1. reaction Ti(CH3)Cp2* → Ti(CH3)(Cp)* + (Cp)* on Si/Ti-terminated Ti5Si3(0001): r2SCAN+rVV10//rev-vdW-DF2 (remark: this method puts whole depositions too far uphill; run without spin, with rev-vdW-DF2's change with spin added; the program warned about an electronic state; an adsorbate's ring lies on the surface, and has nearly left its metal) reaction energy (each species adsorbed separately) -0.26 eV
2. Si(100)-(2×1):OH,H (1 OH + 1 H per dimer, all OH on one side of the row), reaction O-H* + O-GaMe2* → (O)2GaMe* + CH4 (later ligand exchange; following O-H* + GaMe3 → O-GaMe2* + CH4; the grafted Ga is bonded to one O and one OH of the surface), 1.18 nm² cell: r2SCAN+rVV10 (remark: not checked against measurements) reaction energy (to the separated products) -0.12 eV, reaction energy (to the adsorbed products, before desorption) -0.32 eV, desorption energy of the gaseous product 0.20 eV
3. reaction NiCp2* → Ni(Cp)* + (Cp)* on Ni(111): RPBE//rev-vdW-DF2 (remark: this method puts whole depositions too far uphill) reaction energy (each species adsorbed separately) -1.52 eV
4. bare rutile GeO2(110), etch step (*O)GeCl4 → the surface without it + GeCl4(g) (GeCl4 leaving; once the site has reacted with 4 HCl), 1.07 nm² cell: HSE06-D3(BJ)//r2SCAN+rVV10 (remark: not checked against measurements; sensitive to the slab's thickness) reaction energy (to the separated products) 0.40 eV
5. H-covered 4H-SiC(0001), reaction SiH4(g) + H* → SiH3* + H2(g) (exchange with a surface group; the molecule's Si atom gives one of its own H atoms to the leaving group, and takes the surface's) at a surface Si atom, 0.98 nm² cell: HSE06-D3(BJ)//r2SCAN+rVV10 (remark: not checked against measurements; the path's product lies well above the lowest) reaction energy (from the separated reactants to the separated products) 1.66 eV, reaction energy (from the separated reactants to the adsorbed products, before desorption) 1.60 eV, desorption energy of the gaseous product 0.06 eV
6. the reaction Ru(acac)* → Ru(CH3C(O)CHC(CH2)O)* + H* on Al/Ru-terminated RuAl(110), acac: acetylacetonate: RPBE//rev-vdW-DF2 (remark: this method puts whole depositions too far uphill) reaction energy (each species adsorbed separately) -0.29 eV
7. elementary step SiF$_{4}$* → SiF$_{3}$* + F* on the Si termination of TaSi$_{2}$(10$\bar{1}$2) at 3.9 nm⁻² Cl precoverage, 1.53 nm² cell: RPBE//rev-vdW-DF2 (remark: not checked against measurements) reaction energy (each species adsorbed separately) 0.03 eV
8. the reaction CH2CHC* → CHCHC* + H* on Pt(111): RPBE//rev-vdW-DF2 (remark: not checked against measurements) reaction energy (each species adsorbed separately) 0.52 eV
9. reaction Ti(N(CH3)2)2(Cp)* → Ti(N(CH3)2)(Cp)* + N(CH3)2* on Si/Ti-terminated C54-TiSi2(131) (axes a < b < c): rev-vdW-DF2 (remark: this method puts whole depositions too far uphill) reaction energy (each species adsorbed separately) -0.53 eV
10. surface scission of the Co–CH$_{3}$N(CH$_{3}$)CH$_{2}$CHN(CH$_{3}$)CH$_{3}$ bond, Co(CH$_{3}$N(CH$_{3}$)CH$_{2}$CHN(CH$_{3}$)CH$_{3}$)* → Co* + CH$_{3}$N(CH$_{3}$)CH$_{2}$CHN(CH$_{3}$)CH$_{3}$*, on CoSi$_{2}$(110) with mixed Co/Si termination: optB88-vdW//rev-vdW-DF2 (remark: this method puts whole depositions too far uphill) reaction energy (each species adsorbed separately) -0.55 eV
11. reaction Ta(NH2)Cp(CO)2* → TaCp(NH)(CO)2* + H* on N-terminated ε-TaN(10-11): r2SCAN+rVV10//rev-vdW-DF2 (remark: this method puts whole depositions too far uphill) reaction energy (each species adsorbed separately) -1.21 eV
12. reaction of 1,5-COD* with O* forming cyclo[CH$_{2}$CH$_{2}$CHCHCH$_{2}$CHCHCH]* and OH* at Ir(100), cod: 1,5-cyclooctadiene: rev-vdW-DF2 (remark: not checked against measurements) reaction energy (each species adsorbed separately) -0.73 eV
13. GaP(110) slab, otherwise clean, reaction Cl* + H* → HCl(g) (recombinative desorption) at two top atoms that face each other across a trough (Ga-Cl and P-H), 1.25 nm² cell: RPBE//r2SCAN+rVV10 (remark: not checked against measurements) reaction energy (to the separated products) 0.78 eV, reaction energy (to the adsorbed products, before desorption) 0.84 eV, desorption energy of the gaseous product -0.06 eV
14. amorphous SiO$_{2}$ with a free OH density of 1.4 nm⁻², etch step (*O)3SiF + HF(g) + NH3(g) → (*O)2SiF2 + *OH + NH3(g) (HF breaking the Si-O back bond, with NH3 as the proton's relay), at the Si that starts bonded to F at 1.58, O at 1.62, O at 1.64 and O at 1.66 Å, whose 1.66 Å bond breaks, 1.45 nm² cell: r2SCAN+rVV10 (remark: not checked against measurements; one patch of a glass that a learned potential made; one site of one small amorphous model; other bonds change too; the surface is metastable, as it has a lower form) reaction energy (from the separated reactants to the separated products) -1.96 eV, desorption energy of the gaseous product 0.61 eV
15. the reaction Al(CH3)2Cl* → Al(CH3)2* + Cl* on Al/Co-terminated CoAl(110) precovered with 14.3 Al per nm², 0.91 nm² cell: rev-vdW-DF2 (remark: this method puts whole depositions too far uphill; it may split as it lands; an adsorbed state may be short-lived) reaction energy (each species adsorbed separately) 0.18 eV
16. reaction AlCpCl2* → AlCl2* + (Cp)* on Al-terminated NiAl(100): RPBE//rev-vdW-DF2 (remark: this method puts whole depositions too far uphill; an adsorbate's ring lies on the surface, and has nearly left its metal) reaction energy (each species adsorbed separately) -0.60 eV
17. cyclo[C(CH$_{3}$)(SiCl)CHCHCHCH]* splitting into cyclo[C(CH$_{3}$)(Si)CHCHCHCH]* and Cl* on Si-terminated HfSi(210) (lattice axes b < c < a): rev-vdW-DF2 (remark: not checked against measurements) reaction energy (each species adsorbed separately) 0.07 eV
18. non-crystalline Al$_{3}$O$_{3}$N, reaction Al-N + NH3 → Al-NH2 + H-N of one molecule with one Al-N bond, lowest found in a search over such bonds: rev-vdW-DF2 on r2SCAN+rVV10 geometries (remark: the same calculation in r2SCAN+rVV10 missed its lab check on reaction energies; a learned potential made the glass; the search is unsure in glasses with a metal; the attacked bond doesn't fully break) reaction energy (from the free gas and the empty glass, negative if favourable) -0.90 eV
19. the reaction CH3CH2OH* → CH3CHOH* + H* on Ru(0001) precovered with 1.3 hfac per nm², 1.59 nm² cell, hfac: hexafluoroacetylacetonate: r2SCAN+rVV10//rev-vdW-DF2 (remark: not checked against measurements) reaction energy (each species adsorbed separately) -0.02 eV
20. reaction SiH3Cl* → SiH2Cl* + H* on Si-terminated tetragonal MoSi2(112) precovered with 3.6 (Cp) per nm², 1.65 nm² cell: rev-vdW-DF2 (remark: not checked against measurements; the search may have missed a lower arrangement of the layer) reaction energy (each species adsorbed separately) 0.02 eV
21. reaction SiH$_{3}$Cl* → SiH$_{3}$* + Cl* on Si-terminated tetragonal WSi$_{2}$(112) precovered with 4.0 N(CH$_{3}$)$_{2}$ per nm², 1.24 nm² cell: optB88-vdW//rev-vdW-DF2 (remark: not checked against measurements) reaction energy (each species adsorbed separately) -0.80 eV
22. the reaction tmm* → CH2C(CH)CH2* + H* on Hf/N-terminated HfN(100), tmm: trimethylenemethane: optB88-vdW//rev-vdW-DF2 (remark: not checked against measurements) reaction energy (each species adsorbed separately) 0.74 eV
23. Si$_{0.5}$Ge$_{0.5}$(100)-(2×1) with its dimer atoms each bearing one Cl, etch step (*Ge)(*Si)(*SiCl)GeCl + Cl(g) → (*Si)(*SiCl)GeCl2 + *Ge• (Cl• breaking the Ge-Ge back bond), at a site where one Ge atom starts bonded to Cl at 2.16, Si at 2.41, Si at 2.47, Ge at 2.44 Å, 1.22 nm² cell: r2SCAN+rVV10 (remark: not checked against measurements; its electronic state is in doubt; one random arrangement of the alloy; other bonds change too; without the halogen atom's spin-orbit coupling) reaction energy (from the separated reactants to the product) -1.31 eV
24. the reaction HI* → H* + I* on Al/Sc-terminated Al3Sc(111) precovered with 6.0 I per nm², 1.16 nm² cell: optB88-vdW//rev-vdW-DF2 (remark: not checked against measurements) reaction energy (each species adsorbed separately) -1.13 eV